Calculated properties

amorphous InGaZnO4, O atom (bonded to 2 In and 1 Ga; 3.22 Å from the defect) at an O vacancy (charge +2; the missing O was bonded to 2 In and 1 Ga; nearest metals In at 2.3 Å, Ga at 2.9 Å, In at 3.0 Å, Ga at 3.7 Å and Ga at 3.8 Å)
functional: r2SCAN meta-GGA
remark: such values missed their lab check; a learned potential made the glass
quadrupole coupling C_Q of ¹⁷O: 5.62 MHz
field-gradient asymmetry η: 0.58